Calculated properties

We ran DFT-PBEsol on In3GaAl2N6 [P1] (remark: doubtful: it relaxed to a cell whose proportions differ from the given one's by over 8%) and found that its calculated widest DOS gap near the Fermi level EF is 0.894 eV and its calculated gap between the highest occupied and lowest unoccupied levels is 0.894 eV.
When Cd2AlNbS6 [R3] is calculated with DFT-PBEsol, the calculated widest DOS gap near the Fermi level EF is 1.001 eV and the calculated gap between the highest occupied and lowest unoccupied levels is 1.001 eV.
When a 2D form of MoSeTe [P6_3mc] (1-layer slab) is calculated with vdW-DF-C09 (remark: doubtful), the EA is 3.46 eV.
We ran MACE-MPA-0 (machine-learned potential) on SnSiGe2O8 [C2] and found that its polycrystalline shear modulus in the Voigt-Reuss-Hill approximation is 22.22 GPa, its Hill-averaged Young's modulus is 45.81 GPa, its maximum zone-centre vibrational frequency of the computational cell is 988.2 cm⁻¹, its ν_VRH is 0.031, its speed of sound (longitudinal, polycrystalline) is 3.655 km s⁻¹ and its shear sound speed (polycrystalline) is 2.543 km s⁻¹.
We ran DFT-PBE on the (11-20) surface of BaCuP [P63/mmc] (6.1 Å film) and found that its IP is 2.77 eV.
When the point defect I_{S} in a sheet of InS (1 out of 18) is calculated with DFT-PBEsol (remark: doubtful), the ΔE_sub is 1.27 eV.
We ran DFT-PBEsol on the point defect N_{O} in cubic perovskite BaZrO3 (dopant: N, 8.33%) and found that its unit cell dimension a is 4.197 Å, its ⟨d⟩ from the doped site to its 2 NNs is 2.124 Å and its atomic volume change ΔΩ/Ω0 is 0.835 %.
We ran LDA+U on the (001) surface of wolframite-type MnMoO4 [P2/c] (7.5 Å film) (remark: not the ground state) and found that its net spin moment is 0.83 μ_B/atom.